Computed values

r2SCAN molecular dynamics run on bare W(100) surface, one impact of a neutral 8 eV He atom, normally incident, aimed 1.18 Å from one top-layer W atom and 1.79 Å from another, substrate temperature 0 K, depths relative to the highest substrate atom, negative above it (remark: one trajectory, not a mean) finished: distance of the incident particle from the nearest target atom 25.3 fs into the simulation = 1.70 Å, distance of the incident particle from the nearest target atom 33.9 fs into the simulation = 1.46 Å, distance of the incident particle from the nearest target atom 38.1 fs into the simulation = 1.73 Å, distance of the incident particle from the nearest target atom 41.7 fs into the simulation = 2.25 Å, distance of the incident particle from the nearest target atom 48.7 fs into the simulation = 3.44 Å
r2SCAN molecular dynamics run on bare Pt(111) surface, one impact of a neutral 4 eV Xe atom, target at 0 K, bombarded at 45° to the normal, line of incidence 1.61 and 1.20 Å from two Pt atoms in the top surface plane, depth zero at the highest host atom, negative on the vacuum side (remark: one trajectory, not a mean) finished: distance of the incident particle from the nearest target atom 1.3 fs into the simulation = 4.46 Å, distance of the incident particle from the nearest target atom 27.2 fs into the simulation = 3.99 Å, distance of the incident particle from the nearest target atom 53.6 fs into the simulation = 3.44 Å, distance of the incident particle from the nearest target atom 80.1 fs into the simulation = 2.93 Å, distance of the incident particle from the nearest target atom 107.2 fs into the simulation = 2.51 Å, distance of the incident particle from the nearest target atom 130.8 fs into the simulation = 2.38 Å
r2SCAN molecular dynamics run on Si(100)-(2×1), with one Br on each dimer atom, one impact of a neutral 15 eV Ar atom, incident along the normal, aimed at a point 0.1 Å from the middle of the widest gap between the top atoms, on a line that passes 1.90 Å from Si 1.2 Å below the top and 0.15 Å from Si 2.5 Å below the top, slab at 0 K, depths below the host's highest atom, negative above it (remark: one trajectory, not a mean) finished: distance of the incident particle from the nearest target atom 1.3 fs into the simulation = 3.91 Å, distance of the incident particle from the nearest target atom 8.9 fs into the simulation = 3.44 Å, distance of the incident particle from the nearest target atom 16.6 fs into the simulation = 3.05 Å, distance of the incident particle from the nearest target atom 24.4 fs into the simulation = 2.77 Å, distance of the incident particle from the nearest target atom 32.5 fs into the simulation = 2.64 Å, distance of the incident particle from the nearest target atom 40.8 fs into the simulation = 2.70 Å
r2SCAN molecular dynamics run on fluorinated monoclinic HfO₂(1̄11) surface with 18.3 F atoms per nm², one impact of a neutral 25 eV H atom, incident along the normal, aimed at a point 0.1 Å from the highest Hf atom, on a line that passes 0.54 Å from F 1.8 Å above the top and 0.10 Å from Hf at the top, slab at 0 K, depths below the host's highest atom, negative above it (remark: one trajectory, not a mean) finished: distance of the incident particle from the nearest target atom 16.7 fs into the simulation = 2.94 Å
r2SCAN molecular dynamics run on C(0001) (graphite), one impact of a neutral 14 eV Ar atom, target at 0 K, bombarded at 45° to the normal, line of incidence 2.00 and 1.01 Å from two C atoms in the top surface plane, depth zero at the highest host atom, negative on the vacuum side (remark: one trajectory, not a mean) finished: distance of the incident particle from the nearest target atom 1.3 fs into the simulation = 3.47 Å, distance of the incident particle from the nearest target atom 9.2 fs into the simulation = 3.02 Å, distance of the incident particle from the nearest target atom 17.2 fs into the simulation = 2.67 Å, distance of the incident particle from the nearest target atom 25.3 fs into the simulation = 2.47 Å, distance of the incident particle from the nearest target atom 34.4 fs into the simulation = 2.11 Å, distance of the incident particle from the nearest target atom 38.6 fs into the simulation = 2.04 Å